First-principles data

isolated K⁰–La⁰ atom pair, lowest electronic state found, spin-unrestricted / scalar-relativistic r2SCAN / expectation value of S² (0.6 Å apart): 2.01 / expectation value of S² (0.7 Å apart): 2.00 / expectation value of S² (0.8 Å apart): 2.01 / expectation value of S² (0.9 Å apart): 2.01 / expectation value of S² (1 Å apart): 2.01 / expectation value of S² (1.1 Å apart): 6.03
isolated Y⁰–Sb⁰ atom pair, lowest electronic state found, spin-unrestricted / scalar-relativistic r2SCAN / expectation value of S² (2.2 Å apart): 0.00 / expectation value of S² (2.4 Å apart): 0.00
isolated Mo⁰–Re⁰ atom pair, lowest electronic state found, spin-unrestricted / scalar-relativistic r2SCAN / expectation value of S² (1.4 Å apart): 0.75 / expectation value of S² (1.5 Å apart): 0.76 / expectation value of S² (1.6 Å apart): 0.77 / expectation value of S² (1.8 Å apart): 0.90 / expectation value of S² (2 Å apart): 2.21
isolated F⁰–Ba⁰ atom pair, lowest electronic state found, spin-unrestricted / scalar-relativistic r2SCAN / expectation value of S² (1.1 Å apart): 0.75 / expectation value of S² (1.2 Å apart): 0.75 / expectation value of S² (1.3 Å apart): 0.75 / expectation value of S² (1.4 Å apart): 0.75 / expectation value of S² (1.5 Å apart): 0.75 / expectation value of S² (1.6 Å apart): 0.75
isolated Mg⁰–Ba⁰ atom pair, lowest electronic state found, spin-unrestricted / scalar-relativistic r2SCAN / expectation value of S² (1.1 Å apart): 2.38 / expectation value of S² (1.2 Å apart): 2.19 / expectation value of S² (1.3 Å apart): 2.05 / expectation value of S² (1.4 Å apart): 2.05 / expectation value of S² (1.5 Å apart): 2.06 / expectation value of S² (1.6 Å apart): 2.06
isolated He⁰–Zn⁰ atom pair, lowest electronic state found, spin-unrestricted / scalar-relativistic r2SCAN / expectation value of S² (2 Å apart): 0.00 / expectation value of S² (2.2 Å apart): 0.00 / expectation value of S² (2.4 Å apart): 0.00 / expectation value of S² (2.6 Å apart): 0.00 / expectation value of S² (2.8 Å apart): 0.00 / expectation value of S² (3 Å apart): 0.00
isolated He⁰–Bi⁰ atom pair, lowest electronic state found, spin-unrestricted / scalar-relativistic r2SCAN / expectation value of S² (0.35 Å apart): 0.76 / expectation value of S² (0.4 Å apart): 0.76 / expectation value of S² (0.45 Å apart): 0.76 / expectation value of S² (0.5 Å apart): 0.76 / expectation value of S² (0.6 Å apart): 0.76 / expectation value of S² (0.7 Å apart): 0.76
an isolated pair of neutral N and Zr atoms, lowest electronic state found, spin-unrestricted / scalar-relativistic r2SCAN / expectation value of S² (1 Å apart): 0.75 / expectation value of S² (1.1 Å apart): 0.75 / expectation value of S² (1.2 Å apart): 0.75 / expectation value of S² (1.3 Å apart): 0.75 / expectation value of S² (1.4 Å apart): 0.75 / expectation value of S² (1.5 Å apart): 0.75
an isolated pair of neutral Mn and Ga atoms, lowest electronic state found, spin-unrestricted / scalar-relativistic r2SCAN / expectation value of S² (0.6 Å apart): 0.00 / expectation value of S² (0.7 Å apart): 0.00 / expectation value of S² (0.8 Å apart): 0.00 / expectation value of S² (0.9 Å apart): 0.00 / expectation value of S² (1 Å apart): 0.00 / expectation value of S² (1.1 Å apart): 2.07
isolated Y⁰–In⁰ atom pair, lowest electronic state found, spin-unrestricted / scalar-relativistic r2SCAN / expectation value of S² (1.3 Å apart): 2.01 / expectation value of S² (1.4 Å apart): 2.01 / expectation value of S² (1.5 Å apart): 0.00 / expectation value of S² (1.6 Å apart): 0.00 / expectation value of S² (1.8 Å apart): 2.01 / expectation value of S² (2 Å apart): 2.02
isolated Na⁰–Sn⁰ atom pair, lowest electronic state found, spin-unrestricted / scalar-relativistic r2SCAN (remark: the basis may hold a barely bound electron too tightly) / expectation value of S² (0.2 Å apart): 0.75
isolated Zr⁰–In⁰ atom pair, lowest electronic state found, spin-unrestricted / scalar-relativistic r2SCAN / expectation value of S² (2.2 Å apart): 8.76 / expectation value of S² (2.4 Å apart): 8.76 / expectation value of S² (2.6 Å apart): 8.76
isolated He⁰–F⁰ atom pair, lowest electronic state found, spin-unrestricted / scalar-relativistic r2SCAN / expectation value of S² (0.25 Å apart): 0.75 / expectation value of S² (0.3 Å apart): 0.75 / expectation value of S² (0.35 Å apart): 0.75 / expectation value of S² (0.4 Å apart): 0.75 / expectation value of S² (0.45 Å apart): 0.75 / expectation value of S² (0.5 Å apart): 0.75
isolated Ne⁰–Nb⁰ atom pair, lowest electronic state found, spin-unrestricted / scalar-relativistic r2SCAN / expectation value of S² (0.5 Å apart): 0.75 / expectation value of S² (0.6 Å apart): 0.75 / expectation value of S² (0.7 Å apart): 0.75 / expectation value of S² (0.8 Å apart): 0.75 / expectation value of S² (0.9 Å apart): 0.78 / expectation value of S² (1 Å apart): 0.77
isolated F⁰–Sc⁰ atom pair, lowest electronic state found, spin-unrestricted / scalar-relativistic r2SCAN / expectation value of S² (0.125 Å apart): 0.00 / expectation value of S² (0.15 Å apart): 0.00 / expectation value of S² (0.2 Å apart): 0.00 / expectation value of S² (0.25 Å apart): 0.00 / expectation value of S² (0.3 Å apart): 0.00 / expectation value of S² (0.35 Å apart): 0.00
isolated Ni⁰–Se⁰ atom pair, lowest electronic state found, spin-unrestricted / scalar-relativistic r2SCAN / expectation value of S² (1.2 Å apart): 2.01 / expectation value of S² (1.3 Å apart): 2.01 / expectation value of S² (1.4 Å apart): 2.01 / expectation value of S² (1.5 Å apart): 2.01 / expectation value of S² (1.6 Å apart): 2.01 / expectation value of S² (1.8 Å apart): 2.01
isolated S⁰–Cs⁰ atom pair, lowest electronic state found, spin-unrestricted / scalar-relativistic r2SCAN / expectation value of S² (2 Å apart): 0.76 / expectation value of S² (2.2 Å apart): 0.76 / expectation value of S² (2.4 Å apart): 0.76
Tc–Tc pair (neutral atoms, isolated), lowest electronic state found, spin-unrestricted / scalar-relativistic r2SCAN / expectation value of S² (0.3 Å apart): 2.01 / expectation value of S² (0.35 Å apart): 2.01 / expectation value of S² (0.4 Å apart): 2.40 / expectation value of S² (0.45 Å apart): 1.00 / expectation value of S² (0.5 Å apart): 2.02 / expectation value of S² (0.6 Å apart): 6.00
an isolated pair of neutral C and Sr atoms, lowest electronic state found, spin-unrestricted / scalar-relativistic r2SCAN / expectation value of S² (1.5 Å apart): 0.00 / expectation value of S² (1.6 Å apart): 0.00 / expectation value of S² (1.8 Å apart): 2.01 / expectation value of S² (2 Å apart): 6.00
an isolated pair of neutral Kr and Cd atoms, lowest electronic state found, spin-unrestricted / scalar-relativistic r2SCAN / expectation value of S² (3.5 Å apart): 0.00
isolated Zn⁰–La⁰ atom pair, lowest electronic state found, spin-unrestricted / scalar-relativistic r2SCAN / expectation value of S² (0.3 Å apart): 0.75 / expectation value of S² (0.35 Å apart): 0.75 / expectation value of S² (0.4 Å apart): 0.75 / expectation value of S² (0.45 Å apart): 3.76 / expectation value of S² (0.5 Å apart): 3.75 / expectation value of S² (0.6 Å apart): 8.75
isolated Cl⁰–Te⁰ atom pair, lowest electronic state found, spin-unrestricted / scalar-relativistic r2SCAN / expectation value of S² (0.6 Å apart): 3.76 / expectation value of S² (0.7 Å apart): 3.76 / expectation value of S² (0.8 Å apart): 3.76 / expectation value of S² (0.9 Å apart): 0.76 / expectation value of S² (1 Å apart): 0.76 / expectation value of S² (1.1 Å apart): 0.76
an isolated pair of neutral I and Os atoms, lowest electronic state found, spin-unrestricted / scalar-relativistic r2SCAN / expectation value of S² (0.9 Å apart): 0.76 / expectation value of S² (1 Å apart): 0.75 / expectation value of S² (1.1 Å apart): 0.76 / expectation value of S² (1.2 Å apart): 3.76 / expectation value of S² (1.3 Å apart): 3.76 / expectation value of S² (1.4 Å apart): 0.76
isolated Na⁰–Nb⁰ atom pair, lowest electronic state found, spin-unrestricted / scalar-relativistic r2SCAN / expectation value of S² (0.5 Å apart): 2.01 / expectation value of S² (0.6 Å apart): 0.00 / expectation value of S² (0.7 Å apart): 0.00 / expectation value of S² (0.8 Å apart): 0.00 / expectation value of S² (0.9 Å apart): 0.00 / expectation value of S² (1 Å apart): 0.00